Computed values

According to r2SCAN ΔSCF, a Ga atom (neighbours O at 1.83, 1.88 and 1.88 Å; H at 1.63 Å; nearest metal Ga at 3.14 Å; 1.63 Å from the defect) at an O vacancy holding two H (charge 0; as two H on metals; the missing O was bonded to 2 In and 1 Ga; nearest metals In at 1.8 Å, Ga at 2.0 Å, In at 2.9 Å, Zn at 3.1 Å and In at 3.3 Å) in a-In–Ga–Zn–O with cation ratio In:Ga:Zn = 3:1:1 (remark: not checked against measurements; a learned potential made the glass; includes a lasting rearrangement of the glass) has a Ga 2p core-level binding energy shift relative to the Ga average in the defect-free film of 0.40 eV.
According to r2SCAN+rVV10, a threefold-coordinated Ga atom with one dangling bond and three N neighbours, near the interface between SiO₂ and the polar faces of Al₀.₂₅Ga₀.₇₅N (0.6 Å into the Al0.25Ga0.75N from interface 1, the metal face, (0001), of Al0.25Ga0.75N against SiO2, total charge 0, reaction: among the atoms of Ga-H + HF, a step that breaks Ga-H and F-H and forms Al-F and H-H) (remark: one path at one site in one model; an end point may not be fully relaxed; the path dips below its start; not checked against measurements) has a reaction energy ΔEr (EFS − EIS) of -0.60 eV.
At the RPBE on rescaled r2SCAN geometries level, a free-standing 1.17 nm thick (001) film of TaAs in #109 (8 atomic layers, unlike faces with the top one Ta-terminated, with 8.4 N atoms/nm² adsorbed in an ordered layer on the top face) (remark: this method missed its lab check on elements' work functions) shows a WF (avg. of top and bottom faces) of 5.77 eV.
At the PBEsol on HSE06 geometries level, the H-Ga pair (Hᵢ–Ga_As) in zincblende GaAs in #216 (charge 0, spin 1/2, about Cs symmetry, nucleus: Ga with 1 H at 1.69 Å and 3 Ga at 2.37 to 2.57 Å, part of the defect and with the most spin) shows a Voronoi spin population of the atom of 0.165 electrons.
At the rev-vdW-DF2//r2SCAN+rVV10 level, the removal of one surface atom as C(g) on diamond(111), with one H on each top C atom, after adsorbing 2.3 O per nm² (0.88 nm² cell) (remark: not checked against measurements; an upper bound) shows a lowest-energy removal cost among the sites examined, any ligands taken off the surface of 12.04 eV.
According to harmonic transition-state theory on rev-vdW-DF2, CH₃OH* → CH₃O* + H* on acac-precovered Mo(321) (1.8 acac/nm²) (1.67 nm² cell, acac: acetylacetonate) (remark: this method missed its lab check on clean surfaces' barriers; the layer has a lower arrangement that the search missed) has a log10 kf(200 °C) in s⁻¹ of 11.0, a log10 kf(300 °C) in s⁻¹ of 11.3, a log10 kf(400 °C) in s⁻¹ of 11.6 and a 300 °C reverse rate constant per site at unit coverages, log10(k/s⁻¹) of -5.7.
According to G0W0@ωB97X-D3(BJ)//ωB97X-D3(BJ), gaseous Si(OMe) (name: methoxosilicon) (remark: not checked against measurements) has a vertical ionization energy from occupied level 1 (counted from the HOMO, degenerate levels as one) of 6.9 eV, a vertical ionization energy from occupied level 2 (counted from the HOMO, degenerate levels as one) of 10.8 eV, a vertical ionization energy from occupied level 3 (counted from the HOMO, degenerate levels as one) of 11.6 eV, a vertical ionization energy from occupied level 4 (counted from the HOMO, degenerate levels as one) of 11.9 eV, a vertical ionization energy from occupied level 5 (counted from the HOMO, degenerate levels as one) of 12.7 eV and a vertical ionization energy from occupied level 6 (counted from the HOMO, degenerate levels as one) of 13.2 eV.
At the B3LYP-D4/C-PCM level, the first-TS structure for aqueous H₂O₂ etching of the Al-O bond in AlCl₂(H₂O)-OAl(OH)₂(H₂O), modelling Al₂O₃, with the O-O bond of H₂O₂ intact (3 further explicit waters, etchant at 1 mol/L, a path on which the metal first binds the new group; at this point: Al-O forms and H transfer) shows a length of the Al–O bond to the leaving group of 1.793 Å, an imag. freq. (abs. value) of 108 cm^-1, an interatomic distance r(Al-O) for the developing bond of 2.587 Å and an attack angle relative to the bond to the leaving group of 80 °.
At the PBEsol ΔSCF on r2SCAN+rVV10 geometries level, an F atom (in F4Ta; bonded to Ta, and to Hf of the surface; F-Ta 2.00 Å, F-surface Hf 2.20 Å) of reacted TaF5 (split into F4Ta (on Hf and O) and F (on Hf)) on clean (1̄11) face of HfO₂ in the monoclinic phase (coverage 0.76 per nm²) (remark: not checked against measurements; other products may be lower) shows a core-level F 1s binding-energy shift relative to F bonded to Ta in gaseous TaF₅, a mean over 5 such atoms of -2.38 eV.
At the PBEsol on rescaled r2SCAN geometries level, a free-standing 0.62 nm thick (110) film of CoSi in #198 (12 atomic layers, both faces Si-terminated and cut 0.58 Å above the next Co/Si layer, with 3.7 H atoms/nm² adsorbed in an ordered layer on the top face, 300 K, current along [1-10]) (remark: not checked against measurements; functionals differ widely on its moments) shows a ballistic conductance per width G/W at -0.2 eV relative to the Fermi level of 1.34 G₀/nm, a ballistic conductance per width G/W at -0.1 eV relative to the Fermi level of 2.43 G₀/nm, a ballistic conductance per width G/W at +0.1 eV relative to the Fermi level of 3.31 G₀/nm and a ballistic conductance per width G/W at +0.2 eV relative to the Fermi level of 2.89 G₀/nm.
According to r2SCAN+rVV10, Ti_2 adsorbed on pristine β-Mo₂N(001) (lowest form found, unreacted with the surface) (remark: this method missed its lab check; rests on an intact structure that is metastable against reacting with the surface; the slab's magnetism may be an artefact) has an average adatom–adatom binding energy per atom of the cluster, isolated-adatom reference (positive = attractive) of 0.20 eV and a detachment energy of one atom to an isolated adatom of 0.40 eV.
According to r²SCAN, the O atom (of those within 4 Å) whose 1s level changes most at interstitial H (charge -1) in a-In–Ga–Zn–O with cation ratio In:Ga:Zn = 1:4:1 (remark: such values missed their lab check; a learned potential made the glass; some sites include a lasting rearrangement of the glass; most sites probably have a lower form) has an unsigned ¹⁷O QCC (C_Q), avg. of the 3 O(2 In, 1 Ga) sites of 5.43 MHz, an unsigned ¹⁷O QCC (C_Q), avg. of the 4 O(1 In, 2 Ga) sites of 4.27 MHz and a mean magnitude of the nuclear quadrupole coupling constant C_Q of ¹⁷O over the 4 sites bonded to 1 In, 2 Ga and 1 Zn of 2.71 MHz.
At the BEEF-vdW on rescaled rev-vdW-DF2 geometries level, near-surface diffusion of O away from the bulk in Al/Rh-terminated RhAl(110) (1.3 O atoms/nm², from its most stable site up to 2.15 Å deep to that on the surface) (remark: not checked against measurements) shows an overall electronic energy barrier (w/o ZPVE) of 0.11 eV.
At the HSE06-D3(BJ)//r2SCAN+rVV10 level, the etch step (*Si)2Si(OH)2 + OH(g) → (*Si)Si(OH)3 + *Si• (OH• breaking the Si-Si back bond; once the site has reacted with 1 H2O) on Si(111) with a full layer of H, one on each top Si atom (1.15 nm² cell) (remark: not checked against measurements; the path was followed in a higher electronic state) shows an energy of the product relative to the separated reactants of -2.76 eV.
According to HSE, a substitutional Co impurity at the Ga site in GaAl₃P₄ in #215 (an ordered alloy) (remark: this method missed its lab check on levels) has a ZPL (e⁻ capture at q = 0) of 1.98 eV, a Franck–Condon relaxation energy on electron trapping by the 0 charge state of 0.19 eV, a ⟨ħω⟩ (e⁻ capture, initial q = 0) of 40 meV, a Huang–Rhys factor (lower bound) for electron capture in the 0 charge state of 4.8, a classical electron capture barrier for charge state 0 of 4.15 eV and a peak emission energy Eem for electron capture at charge 0 (if radiative) of 1.79 eV.
At the r²SCAN level, the Cu-Cu pair (Cu on Ru's site) in Ru in #194 (96-site supercell) (remark: this method missed its lab check on indium's pairs in Cu and Ag) shows a binding energy (most stable structure identified, positive for attraction and negative for repulsion) of 0.226 eV.
At the GGA-PBEsol level, the band of the symmetric N-C stretch of CH3 bonded to N (one mode per cell) at the reacting site after the step SiMe3(NMe2) → SiMe3* + NMe2* on bare silver (111) substrate (1.2 nm² cell) (remark: the product may have lower forms) shows a mean bond distance of the stretching bonds of 1.453 Å.
At the r²SCAN level, an O atom (bonded to 2 Ga and 1 Zn at 1.84 to 2.10 Å) in a-In–Ga–Zn–O with cation ratio In:Ga:Zn = 1:3:2 (defect-free, quenched sample 8) (remark: such values missed their lab check; a learned potential made the glass) shows a ¹⁷O QCC (C_Q) of 3.40 MHz and an asymmetry parameter of the nuclear quadrupole interaction of 0.49.
At the HSE06 on r2SCAN geometries level, an O atom (bonded to 1 In and 2 Zn; 3.77 Å from the defect) at interstitial H (charge +1; as a hydroxyl; nearest metals Zn at 2.4 Å, Zn at 2.5 Å, In at 2.7 Å, In at 2.7 Å and Zn at 3.0 Å) in amorphous indium zinc oxide with an atomic In:Zn ratio of 1:2 (remark: such values missed their lab check; a learned potential made the glass) shows a ¹⁷O QCC (C_Q) of 5.41 MHz.
At the r²SCAN level, an ordered alloy with B on 1 of 8 Ga sites in GaN in #186 (wurtzite structure, neutral Ga7BN8 cell of symmetry P3m1) shows an average lattice constant a (per host unit cell) of 3.115 Å and an average c-axis length normalized to the host unit cell of 5.055 Å.
At the HSE06 on r2SCAN geometries level, an In atom (bonded to 4 O; to 5 O without the defect; 2.48 Å from the defect) at an O vacancy holding one H (charge +1; as H on metal; the missing O was bonded to 2 In and 1 Ga; nearest metals Ga at 1.8 Å, In at 2.5 Å, In at 2.5 Å, Zn at 3.2 Å and In at 3.6 Å) in amorphous In-Ga-Zn oxide (In:Ga:Zn = 5:1:6) (remark: such values missed their lab check, which had only other elements; a learned potential made the glass) shows a ¹¹⁵In quadrupole coupling C_Q (eQV_zz/h) of -400 MHz.
At the rev-vdW-DF2//r2SCAN+rVV10 level, the reaction Co(hfac)2* → Co vacancy + Co(hfac)2(g) at a top Co atom (originally bonded to 5 F) on (110) CoF₂ (1.25 nm² cell) (remark: not checked against measurements; another spin state is close in energy; its electronic state is in doubt) shows a ΔE_des of the etch product of 2.15 eV.
At the r2SCAN+rVV10 level, the reaction O-Sb(OEt)2* + H → O-Sb(OEt)(OCHMe)* + H2 (hydrogen abstraction by a radical; following O-H* + Sb(OEt)3 → O-Sb(OEt)2* + EtOH; the grafted Sb is bonded to one O of the surface) on SiO₂(101) surface (α-cristobalite) bearing 4.9 OH/nm² as single silanols (1.63 nm² cell) shows a change in activation energy on including ZPE, with the adsorbed state as the initial state of -0.08 eV, a ΔE_ZPE of the TS with respect to the separated reactants of -0.07 eV, a zero-point energy correction to the adsorption energy before reaction of 0.01 eV and a ZPE correction to the reaction energy, separated reactants → separated products of -0.12 eV.
At the r²SCAN level, N on Si's site at the C core of the basal 90° Shockley partial in SiC in #186 (4H polytype, Burgers vector 1/3⟨1-100⟩, line along ⟨11-20⟩, glide plane (0001), core structure: glide set, with the single-period reconstruction, one defect per 12.3 Å of line) shows a shortest interatomic distance from N in the bulk crystal (charge state +1) of 1.67 Å and a Löwdin charge of N in the bulk, charge state +1 of 0.05 e.